DFT results

Compound, Space group, Theory, Result
YAgGa5, P4/mmm, r2SCAN meta-GGA, interband imaginary permittivity ε″ at 0.5 eV 93; interband imaginary permittivity ε″ at 0.75 eV 63; interband imaginary permittivity ε″ at 1 eV 39; interband imaginary permittivity ε″ at 1.25 eV 32; interband imaginary permittivity ε″ at 1.5 eV 30; interband imaginary permittivity ε″ at 2 eV 28
Cu4GaGe3Y2, P-4m2, r2SCAN meta-GGA, interband imaginary permittivity ε″ at 3 eV 13; interband imaginary permittivity ε″ at 5 eV 8.7